First-principles data

tetragonal MgNaP (space group P4/nmm) / r2SCAN+rVV10 / total magnetic moment per atom: 0.00 μB per atom
monoclinic VBaCsSe$_{4}$ (space group P2$_{1}$/m) / r2SCAN+rVV10 / total magnetic moment per atom: 0.00 μB per atom
tetragonal Al$_{2}$Tc (space group I4/mmm) / DFT (r2SCAN) (remark: the magnetic order is undecided) / total magnetic moment per atom: 0.27 μB per atom
monoclinic Sb$_{4}$BO$_{16}$P$_{3}$ (space group Cm) / vdW-DF-cx / total magnetic moment per atom: 0.00 μB per atom
Zr3Cd3N (space group Fd-3m) / r2SCAN+rVV10 / total magnetic moment per atom: 0.00 μB per atom
tetragonal Be$_{2}$Gd$_{2}$GeO$_{7}$ (space group P$\bar{4}$2$_{1}$m) / DFT (r2SCAN) / total magnetic moment per atom: 0.00 μB per atom
rhombohedral Al$_{24}$ZnCa$_{15}$O$_{52}$ (space group R3m) / DFT (r2SCAN) / total magnetic moment per atom: 0.00 μB per atom
tetragonal LaGeSi (space group I4$_{1}$md) / DFT (r2SCAN) / total magnetic moment per atom: 0.00 μB per atom
monoclinic Ta$_{5}$HfC$_{5}$ (space group C2/m) / DFT (r2SCAN) / total magnetic moment per atom: 0.00 μB per atom
BaZnTe2O7 (space group Ama2) / HSE06+D3 / total magnetic moment per atom: 0.00 μB per atom
LiBa2Cu (space group P63/mmc) / r2SCAN+rVV10 / total magnetic moment per atom: 0.00 μB per atom
orthorhombic aluminum antimonate (space group Cmmm) / r2SCAN+rVV10 / total magnetic moment per atom: 0.00 μB per atom
monoclinic GaNa$_{6}$As$_{3}$ (space group P2$_{1}$/c) / r2SCAN+rVV10 / total magnetic moment per atom: 0.00 μB per atom
monoclinic Hg$_{2}$As$_{3}$Br (space group C2/c) / DFT (r2SCAN) / total magnetic moment per atom: 0.00 μB per atom
tetragonal BaLaCuO$_{5}$B (space group P4bm) / DFT (r2SCAN) / total magnetic moment per atom: 0.00 μB per atom
orthorhombic Au$_{3}$Zr (space group Pmmn) / DFT-PBEsol / total magnetic moment per atom: 0.00 μB per atom
rhombohedral PrKTe$_{2}$ (space group R$\bar{3}$m) / r2SCAN+rVV10 (remark: 4f moments left out) / total magnetic moment per atom: 0.00 μB per atom
Cs2Pd2Hg (space group R-3m) / r2SCAN+rVV10 (remark: the magnetic order is undecided) / total magnetic moment per atom: 0.06 μB per atom
orthorhombic OsNiNb (space group Cmcm) / r2SCAN+rVV10 / total magnetic moment per atom: 0.00 μB per atom
La2AlRuO6 (space group R-3) / DFT (r2SCAN) / total magnetic moment per atom: 0.00 μB per atom
trirutile magnesium bismuthate / DFT (r2SCAN) / total magnetic moment per atom: 0.00 μB per atom
tetragonal In$_{2}$Ba$_{3}$O$_{5}$Cl$_{2}$ (space group I4/mmm) / r2SCAN+rVV10 / total magnetic moment per atom: 0.00 μB per atom
Sm3GaS6 (space group Pnnm) / DFT (r2SCAN) (remark: 4f moments left out) / total magnetic moment per atom: 0.00 μB per atom
Ba7SrBi16O48 (space group P-31m) / DFT (r2SCAN) / total magnetic moment per atom: 0.00 μB per atom